{"compound": "tetragonal KNaO", "space_group": "P4/nmm", "method": "r2SCAN meta-GGA", "cell volume per atom [A^3/atom]": 16.2}
{"compound": "Ni2In-type rubidium sulfide", "space_group": "P6_3/mmc", "method": "r²SCAN and r²SCAN+rVV10", "largest ω_LO among the polar modes [cm⁻¹]": 236}